{"formula": "Cu(110) slab, initially bare, with N surface coverage of 5.6 atoms per square nanometre", "case": "surface area of 0.72 nm² per cell", "xc": "r2SCAN+rVV10", "remark": "a rebuilt layer, which a real surface needn't reach; from a provisional projection", "pre-modification mean ICOHP of the Cu-Cu back bonds that survive, at surface Cu that becomes bonded to 1 added N [eV]": -0.87, "mean ICOHP of the intact Cu–Cu back bonds after modification, for surface Cu bonded to 1 added N [eV]": -0.73}